{"compound": "RuRhAl12", "space_group": "Amm2", "system": "neutral Rh interstitial, 28-atom cell", "method": "DFT-PBEsol", "largest shift of a host atom [Å]": 0.686}
{"compound": "FePd6Zn5", "space_group": "C2/m", "system": "neutral helium at an interstitial site, 24-atom supercell", "method": "DFT-PBEsol", "largest shift of a host atom [Å]": 0.339}
{"compound": "Ag5InF8", "space_group": "I-4", "system": "neutral fluorine interstitial, 28-atom supercell", "method": "DFT-r2SCAN", "largest shift of a host atom [Å]": 1.131}
{"compound": "Co3Pd", "space_group": "P4/mmm", "system": "neutral oxygen at an interstitial site, 32-atom supercell", "method": "DFT-r2SCAN", "largest shift of a host atom [Å]": 0.176}
{"compound": "Mg6In2N", "space_group": "P4/mmm", "system": "neutral neon at an interstitial site, 36-atom supercell", "method": "DFT-r2SCAN", "largest shift of a host atom [Å]": 0.395}
{"compound": "K3HfNb2O9", "space_group": "P-3m1", "system": "neutral niobium interstitial, 30-atom supercell", "method": "DFT-r2SCAN", "largest shift of a host atom [Å]": 0.945}
{"compound": "TiAl", "space_group": "P3m1", "system": "neutral Al interstitial, 40-atom cell", "method": "DFT-r2SCAN", "remark": "doubtful: a label or description may not fit the structure that was computed", "largest shift of a host atom [Å]": 2.211}
{"compound": "Mg14GaSn", "space_group": "P-6m2", "system": "neutral magnesium interstitial, 32-atom supercell", "method": "DFT-r2SCAN", "remark": "doubtful: a label or description may not fit the structure that was computed", "largest shift of a host atom [Å]": 2.740}
{"compound": "La2Pt2Au", "space_group": "P4/mbm", "system": "neutral hydrogen at an interstitial site, 30-atom supercell", "method": "DFT-r2SCAN", "largest shift of a host atom [Å]": 0.100}
{"compound": "HfSn3S6Se2", "space_group": "P3m1", "system": "neutral tin interstitial, 36-atom supercell", "method": "r²SCAN+D3(BJ)", "largest shift of a host atom [Å]": 0.307}
{"compound": "Sn6GeSi3", "space_group": "R3m", "system": "neutral Sn vacancy (site 1 of 6), 30-atom cell", "method": "DFT-r2SCAN", "largest shift of a host atom [Å]": 2.495}
{"compound": "Sc5Ir3", "space_group": "P-1", "system": "neutral H interstitial, 32-atom cell", "method": "DFT-r2SCAN", "largest shift of a host atom [Å]": 0.057}
{"compound": "YCd2BiO6", "space_group": "R3", "system": "neutral oxygen interstitial, 30-atom supercell", "method": "DFT-r2SCAN", "largest shift of a host atom [Å]": 0.666}
{"compound": "TiGeO4", "space_group": "Cm", "system": "neutral hydrogen at an interstitial site, 36-atom supercell", "method": "DFT-r2SCAN", "largest shift of a host atom [Å]": 0.183}
{"compound": "HfZr3Se6Te2", "space_group": "P3m1", "system": "neutral Te interstitial, 36-atom cell", "method": "r²SCAN+D3(BJ)", "largest shift of a host atom [Å]": 0.604}
{"compound": "CaAlF6", "space_group": "Fm-3m", "system": "neutral F vacancy, 32-atom cell", "method": "DFT-r2SCAN", "largest shift of a host atom [Å]": 0.246}
{"compound": "rubidium rhodizonate (RbC3O3)", "space_group": "C2/m", "system": "neutral carbon vacancy (site 2 of 2), 28-atom supercell", "method": "DFT-HSE06", "largest shift of a host atom [Å]": 1.212}
{"compound": "Zr2Pt3Si4", "space_group": "P21/c", "system": "neutral Si vacancy (11-fold site), 36-atom cell", "method": "DFT-r2SCAN", "remark": "doubtful: the cells may differ in a second way, such as a distortion that only some of them made, so their differences needn't come from the stated change", "largest shift of a host atom [Å]": 0.237}
{"compound": "ScHfZr6", "space_group": "Amm2", "system": "neutral scandium interstitial, 32-atom supercell", "method": "DFT-r2SCAN", "largest shift of a host atom [Å]": 0.550}
{"compound": "PbFCl-type europium oxychloride", "system": "neutral europium interstitial, 24-atom supercell", "method": "DFT-PBEsol", "largest shift of a host atom [Å]": 0.561}
{"compound": "MgAu6Zn5", "space_group": "C2/m", "system": "neutral carbon at an interstitial site, 24-atom supercell", "method": "DFT-r2SCAN", "largest shift of a host atom [Å]": 0.579}
{"compound": "NaAcTe2", "space_group": "R-3m", "system": "neutral actinium interstitial, 28-atom supercell", "method": "DFT-r2SCAN", "largest shift of a host atom [Å]": 3.095}
{"compound": "YPd2Sn", "space_group": "P63/mmc", "system": "neutral palladium interstitial, 32-atom supercell", "method": "DFT-r2SCAN", "largest shift of a host atom [Å]": 0.391}
{"compound": "MgCu2O4", "space_group": "Imma", "system": "neutral Li interstitial, 28-atom cell", "method": "DFT-r2SCAN", "largest shift of a host atom [Å]": 1.668}
{"compound": "La2AsSe", "space_group": "P4/mmm", "system": "neutral selenium interstitial, 32-atom supercell", "method": "DFT-r2SCAN", "largest shift of a host atom [Å]": 0.333}
{"compound": "Sc2InGaN4", "space_group": "Pmmm", "system": "neutral lithium at an interstitial site, 32-atom supercell", "method": "DFT-r2SCAN", "largest shift of a host atom [Å]": 0.356}
{"compound": "BaPtIrGe2", "space_group": "I-4m2", "system": "neutral iridium interstitial, 25-atom supercell", "method": "DFT-PBEsol", "largest shift of a host atom [Å]": 0.554}
{"compound": "Ni3In7", "space_group": "Im-3m", "system": "neutral indium interstitial, 40-atom supercell", "method": "DFT-r2SCAN", "largest shift of a host atom [Å]": 2.683}
{"compound": "Sr5Ge2Si", "space_group": "I4/mcm", "system": "neutral nitrogen at an interstitial site, 32-atom supercell", "method": "DFT-r2SCAN", "largest shift of a host atom [Å]": 0.348}
{"compound": "rubidium tellurate (Rb2TeO4)", "space_group": "I4/mmm", "system": "neutral fluorine at an interstitial site, 35-atom supercell", "method": "DFT-r2SCAN", "largest shift of a host atom [Å]": 0.083}
{"compound": "Cd6SSe2Te3", "space_group": "Pmm2", "system": "neutral copper at an interstitial site, 24-atom supercell", "method": "DFT-r2SCAN", "largest shift of a host atom [Å]": 0.181}
{"compound": "Zr6RuTe2", "space_group": "P31m", "system": "neutral ruthenium on the zirconium site (14-fold site), 27-atom supercell", "method": "DFT-r2SCAN", "largest shift of a host atom [Å]": 0.289}